* a single Ni adatom on Rh(111) under 3% of biaxial tension: DFT-PBEsol distance to the nearest Rh atom (at the easiest hop's saddle) 2.29 Å, height above the clean surface's outermost atom (at the easiest hop's saddle) 1.71 Å, Bader charge (at the easiest hop's saddle) 0.15 e, magnitude of its Hirshfeld spin moment (at the easiest hop's saddle) 0.53 μB